DFT results

r2SCAN+rVV10 predicts that aminated monoclinic HfO2(001), with 3.8 bridging NH2 and 3.8 bridging OH per nm², after replacing 2.8 NH2 per nm² by Cl (1.05 nm² cell) (remark: a rebuilt layer, which a real surface needn't reach; from a provisional projection; the starting surface has a lower form) has a mean ICOHP of the intact Hf–O back bonds before modification, for surface Hf bonded to 1 Cl of the added atoms of -5.20 eV and a bond-averaged ICOHP for intact back bonds from surface Hf with 1 added Cl to neighboring O, after modification of -4.99 eV.